Simulation summary

HSE06+D3(BJ) gives LaFClI (R3m) (remark: without LO-TO splitting) a top zone-centre optical mode of 313 cm-1. evGW0@PBEsol gives Ba2SnGeO6 (P21) a computed band gap of 4.94 eV. M08-SO predicts that Cu2InGaSeTe3 (P1) (at 6 GPa) has a computed smallest direct gap of 3.076 eV. r2SCAN gives Ti3C2N (P-3m1) (on the lattice of Zr3C2N) an electronic density of states near the Fermi level (within about 0.2 eV) of 0.296 states/eV per atom, a direction-averaged Drude plasma frequency of 3.984 eV, an unscreened plasma energy in the basal plane of 4.387 eV, a bare c-axis plasma frequency ωp,c of 3.019 eV, a ρ0λ averaged over transport directions of 16.28 10⁻¹⁶ Ω m² and a ρ0λ within the basal plane of 13.48 10⁻¹⁶ Ω m². HISS+SOC predicts that Cu3Au-type Pt₃Sn (+1% biaxial strain in the (111) plane) has a computed band gap of 0.00 eV. PBEsol gives ordered LuAl₀.₅In₀.₅O₃ (P2₁/c) (remark: doubtful) a hole conductivity effective mass (directional harmonic mean) of 2.544 m₀. r2SCAN gives ZrTi3N2 (Imma) (at 4 GPa) a longest Zr bond length in the first coordination shell of 2.222 Å and a volume change of -1.882 %. r2SCAN predicts that CrNb₂CN₂ (Immm) has a V/N of 10.4 Å^3/atom. WC gives ZrRuCuZn (Pmmm) an electronic density of states near the Fermi level (within about 0.2 eV) of 0.709 states/eV per atom and an avg. Fermi velocity vF of 3.696 10⁵ m/s. r2SCAN predicts that In2AlP3 (P3m1) has a V/N of 23.9 Å^3/atom. r2SCAN predicts that Au2C (P63/mmc) (on the lattice of Au2B) has an electronic density of states near the Fermi level (within about 0.2 eV) of 0.372 states/eV per atom. r2SCAN gives Be₃CdSe₂Te₂ (C2) a hole conductivity effective mass (directional harmonic mean) of 0.359 m₀, a Hill shear modulus of 34.55 GPa, a VRH Young's modulus of 87.24 GPa, a maximum zone-centre phonon frequency ω_max of the modelled cell of 506.9 cm-1, a mixing energy relative to Be₂SeTe and Cd₂SeTe in the I4̄2d structure of 44.93 meV atom⁻¹ and a ν (Hill average) of 0.263.